First-principles data

the reaction SiI3* → SiI2* + I* on Si-terminated HfSi(210) (axes b < c < a) by harmonic transition-state theory on rev-vdW-DF2 (remark: this method missed its lab check on barriers; an adsorbate has partly split; further bonds break past the saddle) -> decadic logarithm of the forward rate coefficient in s⁻¹ at 200 °C 12.1, decadic logarithm of the forward rate coefficient in s⁻¹ at 300 °C 12.1, decadic logarithm of the forward rate coefficient in s⁻¹ at 400 °C 12.1
reaction cyclo[C(CHC)CCHCHCH]* → cyclo[C(CH)CCHCHCH]* + C* on Al-terminated Ni2Al3(10-11) by harmonic transition-state theory on r²SCAN+rVV10//rev-vdW-DF2 (remark: the same calculation in rev-vdW-DF2 missed its lab check on barriers) -> decadic logarithm of the forward rate coefficient in s⁻¹ at 200 °C 0.7, decadic logarithm of the forward rate coefficient in s⁻¹ at 300 °C 2.9, decadic logarithm of the forward rate coefficient in s⁻¹ at 400 °C 4.4, lg(k_rev/s⁻¹) at 300 °C, site-normalised, unit coverages 0.5
decomposition of surface-bound CH2C(O)CHC(O)O to surface-bound CH2C(O)CHCO and oxygen adatom on Rh(100) by harmonic transition-state theory on optB88-vdW//rev-vdW-DF2 (remark: the same calculation in rev-vdW-DF2 missed its lab check on barriers) -> decadic logarithm of the forward rate coefficient in s⁻¹ at 200 °C 1.0, decadic logarithm of the forward rate coefficient in s⁻¹ at 300 °C 3.1, decadic logarithm of the forward rate coefficient in s⁻¹ at 400 °C 4.6, lg(k_rev/s⁻¹) at 300 °C, site-normalised, unit coverages 1.5
reaction MoH2(cyclo[CCHCHCHCH])(Cp)* → MoH2(Cp)* + cyclo[CCHCHCHCH]* on Mo(111) by harmonic transition-state theory on r²SCAN+rVV10//rev-vdW-DF2 (remark: the same calculation in rev-vdW-DF2 missed its lab check on barriers; an adsorbate's ring lies on the surface, and has nearly left its metal) -> decadic logarithm of the forward rate coefficient in s⁻¹ at 200 °C 6.5, decadic logarithm of the forward rate coefficient in s⁻¹ at 300 °C 7.7, decadic logarithm of the forward rate coefficient in s⁻¹ at 400 °C 8.4
SiH3I* → SiH2I* + H* on the Ni/Si-terminated NiSi(010) surface (lattice parameters b < a < c) by harmonic transition-state theory on optB88-vdW//rev-vdW-DF2 (remark: the same calculation in rev-vdW-DF2 missed its lab check on barriers; it probably has a faster way to split) -> decadic logarithm of the forward rate coefficient in s⁻¹ at 200 °C 12.7, decadic logarithm of the forward rate coefficient in s⁻¹ at 300 °C 12.8, decadic logarithm of the forward rate coefficient in s⁻¹ at 400 °C 12.9, lg(k_rev/s⁻¹) at 300 °C, site-normalised, unit coverages 7.2, log₁₀ of the surface reaction probability per collision from the gas phase at 300 °C 0.0
reaction Ru(dmbd)(CO)3* → Ru(dmbd)(CO)2* + CO* on Al-terminated RuAl(100) precovered with 1.2 dmbd per nm², 1.61 nm² cell, dmbd: 2,3-dimethylbutadiene by harmonic transition-state theory on rev-vdW-DF2 (remark: this method missed its lab check on clean surfaces' barriers; the barrier may be far too high, as the path may not begin at the reactant's lowest pose; the saddle has no imaginary mode on a rigid slab; may be too fast, as any rise to the separated fragments isn't counted) -> decadic logarithm of the forward rate coefficient in s⁻¹ at 200 °C 1.8, decadic logarithm of the forward rate coefficient in s⁻¹ at 300 °C 3.4, decadic logarithm of the forward rate coefficient in s⁻¹ at 400 °C 4.6
Ir(acac)(CO)2* → Ir(acac)(CO)* + CO* on Ir(211) with 7.7 NH nm⁻² preadsorbed, 1.82 nm² cell, acac: acetylacetonate by harmonic transition-state theory on r²SCAN+rVV10//rev-vdW-DF2 (remark: the same calculation in rev-vdW-DF2 missed its lab check on clean surfaces' barriers; it may split as it lands; the barrier may be far too high, as the path may not begin at the reactant's lowest pose; the surface itself rearranges; the layer rearranges into a higher form than its reference, and a lower one may exist; may be too fast, as any rise to the separated fragments isn't counted) -> decadic logarithm of the forward rate coefficient in s⁻¹ at 200 °C 4.7, decadic logarithm of the forward rate coefficient in s⁻¹ at 300 °C 6.1, decadic logarithm of the forward rate coefficient in s⁻¹ at 400 °C 7.1
the reaction cyclo[CH(SiH2)CHCHCHCH]* → cyclo[CH(SiH)CHCHCHCH]* + H* on Si/Ti-terminated C54-TiSi2(131) (axes a < b < c) by harmonic transition-state theory on RPBE//rev-vdW-DF2 (remark: an adsorbate has partly split) -> decadic logarithm of the forward rate coefficient in s⁻¹ at 200 °C 8.6, decadic logarithm of the forward rate coefficient in s⁻¹ at 300 °C 9.4, decadic logarithm of the forward rate coefficient in s⁻¹ at 400 °C 10.0
elementary step Cu(CF3C(O)CC(CF3)O)* → Cu* + CF3C(O)CC(CF3)O* on θ-CuAl2(101) with Al/Cu termination by harmonic transition-state theory on RPBE//rev-vdW-DF2 (remark: an earlier saddle may be higher) -> decadic logarithm of the forward rate coefficient in s⁻¹ at 200 °C 10.3, decadic logarithm of the forward rate coefficient in s⁻¹ at 300 °C 10.7, decadic logarithm of the forward rate coefficient in s⁻¹ at 400 °C 10.9, lg(k_rev/s⁻¹) at 300 °C, site-normalised, unit coverages 12.8
the reaction Hf(NH3)(Cp)* → Hf(NH2)(Cp)* + H* on Hf/N-terminated HfN(100) by harmonic transition-state theory on rev-vdW-DF2 (remark: this method missed its lab check on barriers; the barrier may be too low, as DFT didn't follow the whole path) -> decadic logarithm of the forward rate coefficient in s⁻¹ at 200 °C 10.7, decadic logarithm of the forward rate coefficient in s⁻¹ at 300 °C 10.9, decadic logarithm of the forward rate coefficient in s⁻¹ at 400 °C 11.1, lg(k_rev/s⁻¹) at 300 °C, site-normalised, unit coverages -6.1
the reaction cyclo[CH2CH2CH2CHCHCH]* → chd* + H* on Si-terminated hexagonal MoSi2(10-11), chd: 1,3-cyclohexadiene by harmonic transition-state theory on r²SCAN+rVV10//rev-vdW-DF2 (remark: the same calculation in rev-vdW-DF2 missed its lab check on barriers) -> decadic logarithm of the forward rate coefficient in s⁻¹ at 200 °C 4.2, decadic logarithm of the forward rate coefficient in s⁻¹ at 300 °C 5.6, decadic logarithm of the forward rate coefficient in s⁻¹ at 400 °C 6.5, lg(k_rev/s⁻¹) at 300 °C, site-normalised, unit coverages 2.6
WOF4* → WF4* + O* on the Si-terminated tetragonal WSi2(112) surface with 4.8 CH3/nm² preadsorbed, slab cell with a surface area of 1.24 nm² by harmonic transition-state theory on rev-vdW-DF2 (remark: this method missed its lab check on clean surfaces' barriers; the surface itself rearranges; the layer rearranges into a higher form than its reference, and a lower one may exist; a lower path may have been missed; DFT didn't follow the whole path; may be too fast, as any rise to the separated fragments isn't counted) -> decadic logarithm of the forward rate coefficient in s⁻¹ at 200 °C -3.7, decadic logarithm of the forward rate coefficient in s⁻¹ at 300 °C -1.1, decadic logarithm of the forward rate coefficient in s⁻¹ at 400 °C 0.8, log10 of the reactive sticking coefficient at 300 °C, neglecting site blocking by the layer -14.1